{"formula": "Ge2PBr", "case": "atomically thin sheet, uniaxial strain εxx = -2.4%, x ∥ shortest lattice vector", "xc": "DFT (PBE)", "average electron effective mass [m₀]": 0.49}
{"formula": "Cs2LiBiBr6", "sg": "Fm-3m", "case": "-0.5% uniaxial deformation along [111]", "xc": "PBE+D3", "remark": "doubtful", "average electron effective mass [m₀]": 0.49}
{"formula": "Al2BN3", "sg": "P63mc", "xc": "GLLB-SC", "average electron effective mass [m₀]": 0.37}
{"formula": "rock-salt SrSe", "sg": "Fm-3m", "xc": "DFT (LDA)", "average electron effective mass [m₀]": 0.38}
{"formula": "Ga3AlP4", "sg": "Cm", "case": "-1% biaxial strain in the (010) plane", "xc": "DFT (PBEsol)", "average electron effective mass [m₀]": 0.33}
{"formula": "LiCdF3", "sg": "Pm-3m", "xc": "DFT (LDA)", "average electron effective mass [m₀]": 0.50}
{"formula": "ordered AlTa0.5Nb0.5O4", "sg": "Cm", "case": "+0.75% (001) biaxial strain", "xc": "DFT (PBE)", "average electron effective mass [m₀]": 1.60}
{"formula": "SnGeSi4", "sg": "P3m1", "xc": "revPBE", "remark": "doubtful: the gap is so narrow that the bands may be inverted", "average electron effective mass [m₀]": 0.29}
{"formula": "Ga2S2Te", "sg": "I41md", "xc": "DFT (PBEsol)", "average electron effective mass [m₀]": 0.37}
{"formula": "YScIn2N4", "sg": "R-3m", "xc": "DFT (LDA)", "remark": "doubtful", "average electron effective mass [m₀]": 0.58}
{"formula": "La4CuAlO8", "sg": "C2/m", "case": "-2.4% (010) biaxial strain", "xc": "PBE+U", "remark": "doubtful", "average electron effective mass [m₀]": 1.09}
{"formula": "InB5N6", "sg": "Cm", "xc": "rev-vdW-DF2", "average electron effective mass [m₀]": 0.50}
{"formula": "ordered ZnGa0.5Al1.5O4", "sg": "Cm", "case": "-1% uniaxial deformation along [001]", "xc": "DFT (PBE)", "average electron effective mass [m₀]": 0.30}
{"formula": "cubic SrZrO3", "xc": "DFT (PBEsol)", "average electron effective mass [m₀]": 0.49}
{"formula": "BiGaO3", "sg": "P63/mmc", "xc": "vdW-DF2", "average electron effective mass [m₀]": 0.34}
{"formula": "Sr2PbSnO6", "sg": "I4/m", "case": "at 6 GPa", "xc": "mBJ", "average electron effective mass [m₀]": 0.34}